Hf3TiS4Se4 [Cm], ultrathin sheet, 1L nanosheet
functional: rVV10
theoretical band gap: 0.31 eV

yttrium aluminum oxide (Y4Al2O9) [P2_1/c]
functional: DFT-r2SCAN
theoretical band gap: 5.04 eV

Ca5MgTe5S [Cm]
functional: PBE0
theoretical band gap: 3.07 eV

In2Ga2STe3 [R3m], (11-20) surface, 6.2 Å film
functional: DFT-HSE06
theoretical band gap: 0.78 eV

calcium nickel arsenide (Ca6NiAs2) [P-62m], (10-10)-oriented surface, 20.4 Å slab
functional: DFT-HSE06
theoretical band gap: 0.00 eV

Ca2AuO2Br [R-3m], (11-20) surface, 7.5 Å film
functional: DFT-r2SCAN
theoretical band gap: 2.81 eV

yttrium scandium indium nitride (YScIn2N4) [I-4m2], (100)-oriented surface, 4.7 Å slab
functional: N12-SX
theoretical band gap: 1.81 eV

indium tin antimonide (InSnSb) [P3m1], (11-20)-oriented surface, 4.3 Å slab
functional: DFT (LDA)
theoretical band gap: 0.00 eV

CsIF6 [R-3]
functional: HISS
theoretical band gap: 5.81 eV

palladium iron telluride (PdFeTe2) [P-3m1]
functional: DFT (LDA)
theoretical band gap: 0.00 eV

Ca3MgIn intermetallic [Cmcm], (001)-oriented surface, 5.4 Å slab
functional: DFT-r2SCAN
theoretical band gap: 0.00 eV

Na3LiO4 [Amm2]
functional: DFT (LDA)
theoretical band gap: 2.22 eV